Al₄As₂PSb (space group R3m) by DFT-HSE06 => volume per atom 24 Å3/atom
SSc₂Se (space group R3m) by r2SCAN+rVV10 => D(E) averaged from about 0.4 eV below to about 0.4 eV above EF 0.316 states/eV per atom
La2NiP2 (space group I4/mmm) by DFT (LDA) (remark: without LO-TO splitting) => top zone-centre optical mode 447 cm⁻¹
AuKSi₂ (space group P4/mmm) by SevenNet-0 (machine-learned potential) => lowest optical phonon frequency at Γ (imaginary shown as negative) -46.43 cm⁻¹
Mg₃S₄Sn (space group P4/mmm), under +1.8% shear between [100] and [001] by DFT-PBEsol (remark: without LO-TO splitting) => top zone-centre optical mode 304 cm⁻¹
ZnCuP2O7 (space group P1) by DFT-r2SCAN => transverse sound velocity vt of the polycrystalline aggregate 3.393 km s⁻¹, Debye temperature from elastic constants 508.1 K
hcp Cd (space group P6₃/mmc) by DFT-PBEsol => cell length a 2.965 Å, unit-cell parameter c 5.486 Å, theoretical density 8.936 g/cm³, average distance from each atom to its closest neighbor 2.965 Å, mean Cd–neighbor distance (12 nearest neighbors) 3.099 Å; vs experimental value: a = 2.979, c = 5.617 Å (293 K), density 8650 kg/m³ (hcp, 293 K)
Al₃NiTa₂ (space group P6₃/mmc) by r2SCAN+rVV10 => volume per atom 14 Å3/atom
CN₂Nb₃ (space group Cm) by PET-OMAD-S (machine-learned potential) => volume per atom 11 Å3/atom
I₂K₂LiORb (space group I4mm) by DFT (LDA) (remark: without LO-TO splitting) => top zone-centre optical mode 637 cm⁻¹
Au₂MgMnN₂Pt₄ (space group I4/mmm) by PBEsol+SOC (remark: not the ground state) => total magnetic moment per atom 0.4 μB per atom
CaPb₄S₂Se₃ (space group Cm) by r2SCAN+SOC (remark: doubtful: it includes the strain energy of another functional's geometry) => formation energy -0.9 eV atom⁻¹
BrCl₅MnRb₂ (space group I4mm) by DFT-r2SCAN (remark: without LO-TO splitting) => top zone-centre optical mode 342 cm⁻¹
Ti3Mo (space group Immm) by DFT-PBEsol => bulk modulus 138 GPa
Pt₃S₃SeTe₂ (space group P3m1), biaxial ε∥ = -1.2%, (0001) plane by MS-PBEl => D(E) averaged from about 0.2 eV below to about 0.2 eV above EF 0.264 states/eV per atom
double perovskite La₂LiNbO₆, biaxial ε∥ = -1%, (001) plane by MACE-MPA-0 (machine-learned potential) => volume per atom 13 Å3/atom
Ag₃C₃N₃S₂Te (space group Cm) by PET-MAD-S 1.6 (machine-learned potential) => formation energy 0.2 eV atom⁻¹
NbPtTa (space group Fmmm) by DFT-PBEsol => formation energy -0.4 eV atom⁻¹
S₂Sc₂Se (space group Immm) by DFT-PBEsol (remark: without LO-TO splitting) => top zone-centre optical mode 327 cm⁻¹
Zr2NbNi2 (space group Immm) by DFT-PBEsol => D(E) averaged from about 0.2 eV below to about 0.2 eV above EF 1.175 states/eV per atom, Voigt–Reuss–Hill shear modulus 27.25 GPa, isotropic Young's modulus in the Voigt–Reuss–Hill (VRH) scheme 77.20 GPa, Poisson's ratio νH in the Hill approximation 0.416, longitudinal wave velocity of the polycrystalline aggregate 4.950 km s⁻¹, transverse sound velocity vt of the polycrystalline aggregate 1.873 km s⁻¹
HfMo₂Nb (space group Pm) by DFT-PBEsol => bulk modulus 195 GPa
Ag6Al (space group C2/m) by WC => D(E) averaged from about 0.2 eV below to about 0.2 eV above EF 0.288 states/eV per atom
Cl₄CsKPd (space group Pmmm) by BEEF-vdW => bulk modulus 11 GPa
CuLa₂O₆Y (space group P2/m) by AM05 (remark: doubtful) => electron effective mass 2.92 m_e